Calculated properties

crystal	space group	method	result
manganese aluminate spinel	#227	r²SCAN+U	bulk over shear modulus 2.36; longitudinal sound speed 8.66 km/s; transverse sound speed 4.50 km/s; mean sound speed 5.04 km/s; Debye temperature 699 K; minimum lattice thermal conductivity 2.1 W/(m K)
Cs2SrMnBr6	#164	r²SCAN+U+rVV10	nearest neighbours (Mn–Br) 2.72 Å; nearest neighbours (Sr–Br) 2.99 Å; nearest neighbours (Cs–Br) 3.76 Å
FrPbF3	R3c	r2SCAN meta-GGA	formation energy -2.68 eV per atom
TaMnCoIr	#47	r2SCAN meta-GGA	nearest neighbours (Mn–Co) 2.65 Å; nearest neighbours (Ta–Ir) 2.65 Å
RhIr2	#164	r2SCAN meta-GGA	states at the Fermi level per eV per atom of its element (Rh 4d) 1.02; states at the Fermi level per eV per atom of its element (Ir 5d) 0.80
RbPuTiCl6	#15	HSE06 hybrid DFT	calculated least direct gap 1.66 eV
Ta3S2	#139	r²SCAN+rVV10	interband ε2 (3 eV) 9.0; interband ε2 (5 eV) 11
Pd4Au5	#139	r2SCAN meta-GGA	bulk modulus 169 GPa
AgCu2ThCl8	#2	HSE06 hybrid DFT	calculated least direct gap 0.98 eV; calculated band gap with spin-orbit coupling 0.98 eV
Y3Ni2Si4	#12	r2SCAN meta-GGA	absorption of a small sphere in water (400 to 700 nm) 18 μm²/μm³; absorption of a small sphere in water (700 to 1350 nm) 7.1 μm²/μm³
Cr(BF4)Cl	#12	HSE06 hybrid DFT	calculated band gap 4.36 eV
Ta2GeC	#194	r2SCAN meta-GGA	mean Bader basin volume (Ta) 12.9 Å³; mean Bader basin volume (Ge) 19.3 Å³; mean Bader basin volume (C) 11.5 Å³